Computed values

Calculations on In2Ga2P3As (Pm) (+1.5% biaxial strain in the (001) plane) with PBEsol yield a calculated smallest direct gap of 0.220 eV.
With rigid-ion Morse (force field), we obtain for O₁₀Sr₄Zr₃ (I4/mmm) a shear modulus (Hill average) of 79.94 GPa, a Young's modulus (Hill average) of 203.3 GPa, an elastic constant C11 of 353.7 GPa, an elastic constant C12 of 59.90 GPa, an elastic constant C13 of 60.04 GPa and an elastic constant C33 of 275.5 GPa.